First-principles data

rev-vdW-DF2 run on solid Hf(C14H18)2, molecular crystal, space group C2221, 8 formula units per primitive cell finished: mean Hf-C bond length = 2.494 Å, shortest intermolecular C-H contact = 2.51 Å, shortest intermolecular H-H contact = 2.06 Å, shortest intermolecular C-C contact = 3.50 Å